Mn5Fe3(100) surface in Cmmm
functional: r²SCAN
surface energy: 2.13 J/m²

SrTe2 in I4/mcm
functional: r²SCAN
net magnetic moment: 0.00 μB per atom

CaCd2As2 in P-3m1
functional: r2SCAN+rVV10
mean linear thermal expansion at 300 K in the full quasi-harmonic approximation by r2SCAN: 15.3 10⁻⁶/K
share of the positive part of the expansion at 300 K that modes with a negative Grüneisen parameter cancel, by r2SCAN: 0.00 %

Hf2TiC3 in P-3m1
functional: r2SCAN+DMFT at 600 K with a fixed double counting
magnetic ions' share of the states at the poorer edge of the gap by DMFT, taken as 0 if there is no gap or a wide band sets it: 0.00 %

BaNi2As4 in Fddd
functional: PBEsol+DMFT at 600 K with a fixed double counting, paramagnetic
paramagnet's gap by DMFT: 0.0 eV
mass enhancement by DMFT: 1.24
electronic heat capacity coefficient γ by DMFT, per formula unit: 9.2 mJ/(mol K²)
largest instantaneous local moment along one axis by DMFT: 0.98 μB
paramagnet's largest lasting local moment along one axis by DMFT: 0.09 μB

LaMgAg in P-62m
functional: the RPA on formation and cohesion (on r2SCAN's orbitals)
formation energy by the RPA: -0.23 eV per atom

KCo2Se3 in Cmcm
functional: r2SCANh
remark: the magnetic order is undecided
net magnetic moment: 0.00 μB per atom

Lu6Mn23 in Fm-3m
functional: r²SCAN
shear modulus: 66 GPa
Young's modulus: 152 GPa

K4BaNb5O15 in C2/m
functional: r²SCAN
volume: 13.0 Å³ per atom

RbNaS in P4/nmm
functional: r2SCAN+rVV10
density: 2.86 g/cm³
energy above competing phases: -48 meV/atom
cohesive energy: 2.98 eV/atom

pyrochlore Y2V2O7
functional: r2SCAN+rVV10
largest atomic moment: 0.83 μB
magnetisation: 0.19 T
size of the spin polarisation at Fermi level: 100 %
lead of parallel spins over the best other order: 9 meV per magnetic atom

Ti2Ni3Zn in P-3m1
functional: r2SCAN+DMFT at 600 K with a fixed double counting
magnetic ions' share of the states at the poorer edge of the gap by DMFT, taken as 0 if there is no gap or a wide band sets it: 0.00 %

MnCo in P4/mmm
functional: GGA-PBEsol
bulk modulus: 231 GPa

Be2TeSe in I-42d
functional: HSE
computed band gap: 2.93 eV

TaIr2Zn in I4/mmm, (110) surface
functional: r²SCAN
surface energy: 2.81 J/m²

Ag2MgSiSe4 in I-4
functional: r2SCAN, of the electrons alone, at long wavelengths
refractive index: 2.486
birefringence: 0.075

CuAuSn(110) surface in I4/mmm
functional: r²SCAN
surface energy: 0.77 J/m²

Al4(P2S6)3 in C2
functional: the RPA on formation and cohesion (on r2SCAN's orbitals)
cohesive energy by the RPA: 3.59 eV per atom
formation energy by the RPA: -0.66 eV per atom

calcium tetraboride in P4/mbm
functional: derived from the RPA on formation and cohesion (on r2SCAN's orbitals)
formation energy of a compound per Ca atom by the RPA: -2.08 eV

Li3TlCl6 in C2/m
functional: HSE
computed band gap: 3.28 eV

Br3Cl in Amm2
functional: HSE06+D3
highest vibration at Γ, without the longitudinal shift, in HSE06: 255 cm⁻¹

rocksalt stannous selenide(100) surface
functional: r2SCAN+rVV10
surface energy: 0.34 J/m²

SrZnAsF in P4/nmm
functional: r²SCAN
bulk modulus: 60 GPa

CsCrV2O7 in P2/c
functional: r²SCAN
volume: 13.3 Å³ per atom